Calculated properties

Within HSE06, Ru_Ga in gallium nitride (GaN) (charge -1, spin 2, about Cs symmetry, nucleus: Ga with 4 N at 1.91 to 1.96 Å, 3.22 Å from the atom with the most spin, mean of 4 alike) (remark: the ground state is unsure) is found to have a CQ(⁶⁹Ga) of -11.0 MHz, a quadrupolar asymmetry parameter ηQ of 0.17, a net spin within the atom's Voronoi cell of 0.016 electrons, a s-orbital spin population in the atom's PAW sphere of 0.003 electrons, a PAW-sphere p spin population of the atom of 0.004 electrons and a d-projected spin magnetization within the atom's PAW sphere of 0.005 electrons.

The (Li_Ga + Li_i) complex in monoclinic Ga2O3 (charge 0, spin 1/2, on the Ga site with 4 O at a mean 1.84 Å, about C1 symmetry, nucleus: Ga with 4 O at 1.82 to 1.86 Å, 3.31 Å from the atom with the most spin) was studied in DD-PBE0 on HSE06 geometries (remark: a lower, rearranged state exists), where its CQ(⁶⁹Ga) equals 16.2 MHz and its net spin within the atom's Voronoi cell equals -0.002 electrons.